First-principles data

| Compound | Symmetry | System | Method | Remark | low-frequency dielectric constant |
|---|---|---|---|---|---|
| Ba2ZrPbO6 | No. 225 | - | DFT-PBEsol | - | 50.5 |
| Sr4O3F2 | No. 12 | - | DFT-PBEsol | - | 10.9 |
| Cd2Mg2S3Se | Pmm2 | at 1 GPa | DFT-PBEsol | - | 8.1 |
| CdScAsSe | No. 160 | - | DFT-PBEsol | doubtful: it relaxed to a cell whose proportions differ from the given one's by over 8% | 12.5 |
| Cs2SrCd2S4 | No. 12 | - | DFT-PBEsol | - | 10.5 |
| CaSnF6 | No. 12 | - | DFT-r2SCAN | - | 4.4 |
| zhangpeishanite (BaFCl) | - | +2.4% shear, axes [001] and [110] | r2SCAN+D4 | - | 8.1 |
| Li5InO4 | No. 10 | - | DFT-PBEsol | - | 14.6 |
| ZnAlSbTe | No. 160 | uniaxial [1-100] strain of -2% | DFT-r2SCAN | - | 11.1 |
| CuInSiS4 | No. 82 | ε_biax = +1% in the (001) plane | DFT-PBEsol | - | 10.1 |
| Cs2Li2ThO4 | C2/m | - | DFT-PBEsol | - | 15.1 |
| ilmenite-type calcium metaplumbate | - | - | DFT-r2SCAN | - | 12.3 |
| KLaTi2O6 | No. 12 | uniaxial [010] strain of -1% | DFT-PBEsol | - | 17.1 |
| KGe2H3O5 | P1 | - | DFT-PBEsol | - | 9.8 |
| MgInAlSe3S | No. 1 | - | DFT-r2SCAN | - | 8.0 |
| RbLi2AsBr6 | No. 148 | using the RbLi2SbBr6 cell parameters | DFT-r2SCAN | - | 14.7 |